At the HISS level, Hf on In's site near the interface of amorphous HfO2 on amorphous In3GaZn2O8 (2.4 Å into the amorphous In3GaZn2O8 from interface 1, at a site bonded to 6 O) (remark: one site in one model; shallow levels aren't counted) shows a stable charge state q for any E_F in the a-In₃GaZn₂O₈ gap of 1 e.